First-principles data

A W atom (in Cl3W; bonded to 3 Cl, and to 3 W of the surface) of reacted WCl5 (split into Cl3W (on W) and 2 × Cl (on W)) on clean W(110) (adsorbate coverage of 0.88 per nm²) was studied in r²SCAN+rVV10 (remark: other products may be lower), where its shortest W-Cl bond distance equals 2.32 Å, its distance from W to its farthest bonded Cl neighbor equals 2.55 Å, its shortest bond length W-W (to the surface) equals 2.52 Å, its longest bond length W-W (to the surface) equals 2.81 Å and its perpendicular height above the outermost heavy atom of the adsorbate-free substrate equals 2.1 Å.